* α-cristobalite SiO2(101) with 4.9 Q3 silanols (single Si-OH) per nm², reaction O-H* + BBr3 → O-BBr2* + HBr (first ligand exchange), 1.63 nm² simulation cell: ωB97M-V//r²SCAN+rVV10 (remark: not checked against measurements) adsorption energy of the reactant before it reacts (negative values mean binding) -0.86 eV, E(separated products) − E(separated reactants) -0.80 eV, energy of reaction from isolated reactants to isolated products, at the best site identified -0.87 eV, reaction energy from separated reactants to adsorbed products, before desorption -1.19 eV, desorption energy of the gaseous product 0.39 eV
* amorphous Ga-Zn oxide (Ga:Zn = 1:5), O atom (bonded to 3 Zn; 2.60 Å from the defect) at interstitial H (charge -1; as H on metal; nearest metals Zn at 1.6 Å, Zn at 1.8 Å, Zn at 2.6 Å, Ga at 2.9 Å and Zn at 3.2 Å): r²SCAN (remark: such values missed their lab check; a learned potential made the glass; usually not the lowest form at this charge) NQCC C_Q for ¹⁷O 4.27 MHz, η_Q 0.12
* Y-doped monoclinic HfO2 (P21/c) with Y on 6.25% of cation sites and charge-compensating vacancies on 1.56% of O sites, ε_xx = ε_yy = +1% referred to the polar phase's (111) plane, this phase's own lowest-energy orientation, one SQS realization, Hf30Y2O63: r²SCAN+rVV10 V/N_cation 33.08 Å^3, in-plane film stress, averaged over the two in-plane directions (tensile > 0) -5.6 GPa
* asymmetric Σ17 GB (1 -5 5)∥(-7 -1 1) in bcc Mo, θ = 61.9°, with O on an interstitial site, number 3 of 60 candidate sites, most stable first, ranked by a machine-learned force field, solute areal density 0.71 nm⁻²: r²SCAN (remark: the solute changed the boundary's structure) minimum O-Mo internuclear distance 2.05 Å, Q_Bader of solute O -1.23 e, volume of the Voronoi polyhedron around the O solute 12.1 Å^3
* antipolar o-ZrO2 (Pbca) with Ge substituted at 6.25% of the cation sites, ε_xx = ε_yy = +3% referred to the polar phase's (001) plane, this phase's own lowest-energy orientation, one SQS realization, Zr30Ge2O64: GGA-PBEsol (remark: not checked against measurements) energy with respect to the monoclinic-phase film 128.1 meV per formula unit
* FeBr(CO)4 + Br⁻ channel of DEA to gaseous FeBr2(CO)4: r²SCAN-D4//ωB97X-D3(BJ) (remark: not checked against measurements) thermodynamic energy threshold E_thr at 0 K -1.39 eV
* aqueous oxidation of the Si-Si bond of Si(OH)3-SiH2BH3⁻ (a cluster model of boron-doped silicon) by H2O2, with 3 extra water molecules treated explicitly, 1 mol L⁻¹ etchant, oxidation via a multistep mechanism: r²SCAN-D4/SMD//B3LYP-D4 (remark: this method missed its lab check) Gibbs free energy of the reactant complex relative to the separated reactants at 25 °C 10.8 kJ mol⁻¹, free energy of TS1 with respect to the isolated reactants at 25 °C (Si–O formation with 2 H transfers) 74.3 kJ mol⁻¹, Gibbs free energy change for forming the intermediate adduct from the separated reactants at 25 °C 76.2 kJ mol⁻¹, relative free energy ΔG of transition state 2 (2 H transfers accompanying Si–O formation and rupture of Si–Si and O–O) at 25 °C with the separated reactants taken as zero 71.9 kJ mol⁻¹, ΔG(separated reactants → product complex) at 25 °C -529.2 kJ mol⁻¹
* an O vacancy near the interface of amorphous Al2O3 on amorphous InGaZnO4, 1.2 Å into the amorphous Al2O3 from interface 1, at a site bonded to 2 Al + 1 Ga: r²SCAN (remark: one site in one model; includes a wider rearrangement of the stack; not converged with the cell's size; a lower structure may be missing; the same calculation in HSE06 missed its lab check) effective correlation energy U for defect charge q = +1 -1.57 eV
* SiH4 on clean Nb(110), coverage 0.81 per nm², reacted: split into SiH (on Nb) and 3 × H (on Nb), 3 Si-H bonds opened: r²SCAN+rVV10 shortest interfacial Si-Nb bond, adsorbate Si to substrate Nb 2.45 Å, shortest interfacial H-Nb bond, adsorbate H to substrate Nb 2.00 Å
* Si(111) with one H on each top Si atom, etch step (*Si)GeH(OH)2 + H2O(g) → *SiH + GeH(OH)3(g) (H2O breaking the last Ge-Si back bond), in-plane supercell area: 1.15 nm2: transition-state theory on rev-vdW-DF2//r²SCAN+rVV10 (remark: r2SCAN+rVV10 missed its lab check on barriers) log10 of the rate per vacant site in s⁻¹ for barrier crossing from the gas phase, 1 Torr and 25 °C -21.3, log10 of the rate per vacant site in s⁻¹ for barrier crossing from the gas phase, 1 Torr and 250 °C -11.4, log10 of the rate per vacant site in s⁻¹ for barrier crossing from the gas phase, 1 Torr and 600 °C -6.0, log10 of the unimolecular rate constant in s⁻¹ at 25 °C, adsorbed state to transition state -15.9, log10 of the unimolecular rate constant in s⁻¹ at 250 °C, adsorbed state to transition state -3.9, log10 of the unimolecular rate constant in s⁻¹ at 600 °C, adsorbed state to transition state 2.5
* HfO2 [Pca21], C on O's site next to F on O's site, in its lowest form at each charge: HSE (remark: not checked against measurements) (−/3−) CTL above the VBM 5.73 eV, rate of change with pressure of E_T − E_V for the (-1/-3) level 17 meV/GPa, pressure coefficient of E_C − ε(-1/-3) -8 meV/GPa
* H interstitial in amorphous In-Ga-O (In:Ga = 3:1), 180-atom supercell, sample 8: HSE06 (relaxed in HSE06) (remark: a learned potential made the glass; the activation energy is too high, to judge by measurements) activation energy for long-range migration out of the deepest trap site, charge +1 1.47 eV
* Mo((CH3)3CN) adsorbed on Si-terminated tetragonal MoSi2(112): rev-vdW-DF2 q_Bader(ads) -0.64 e, work function change upon adsorption at one adsorbate per 1.24 nm² -0.51 eV, upper end of the adsorbate's harmonic vibrational spectrum 3015 cm-1
* amorphous oxide with a metal composition of In:Ga:Zn = 4:1:1, O atom (bonded to 4 In at 2.11 to 2.40 Å), defect-free, melt-quenched sample 3: r²SCAN (remark: such values missed their lab check; a learned potential made the glass) NQCC C_Q for ¹⁷O 2.91 MHz, η_Q 0.20
* amorphous oxide with a metal composition of In:Ga:Zn = 3:2:1, In atom (with a share of the trapped electrons; neighbours O at 2.10, 2.25, 2.27 and 2.29 Å; nearest metal Ga at 2.88 Å; 1.88 Å from the defect) at an O vacancy (charge 0; the missing O was bonded to 2 In and 2 Ga; nearest metals In at 1.9 Å, Ga at 2.2 Å, In at 2.3 Å, Ga at 2.4 Å and In at 2.9 Å): LAK on r²SCAN geometries (remark: such values missed their lab check, which had only other elements; a learned potential made the glass) quadrupole coupling constant C_Q of ¹¹⁵In -331 MHz, η_Q 0.72
* gas-phase reaction InBr3(py) → InBr3 + pyridine, py: pyridine: a collision-limit estimate on PBE0-D3(BJ) (remark: not checked against measurements) common logarithm of an upper bound on the high-pressure-limit rate constant in s⁻¹ at 200 °C 4.2, common logarithm of an upper bound on the high-pressure-limit rate constant in s⁻¹ at 300 °C 6.6, common logarithm of an upper bound on the high-pressure-limit rate constant in s⁻¹ at 400 °C 8.3